DFT results

Formula, Case, Theory, Remark, Bader charge of Si (ground state) [e], "Bader charge of Si (with the core hole, counting its charge) [e]"
H:Si0.5Ge0.5(100)-(2×1) with both atoms of every dimer singly H-terminated, "surface Si atom (bonded to Si and 2 Ge, and to O of the adsorbate; 0.1 Å below the adsorbate-free surface's top heavy atom) beside reacted HCOOH (turned into CH3O2 (with H from the slab, on Si)), surface coverage 0.82 nm⁻²", r2SCAN on r2SCAN+rVV10 geometries, one random arrangement of the alloy; other products may be lower, 1.06, 0.20